Computed values

crystal, space group, theory, result
Cl8K2Se, C2/m, r2SCAN+rVV10, volume 29 Å³/atom
Br4INi, C2/c, r2SCAN+U+rVV10, nearest neighbours (Ni–Br) 2.49 Å; nearest neighbours (I–Br) 2.65 Å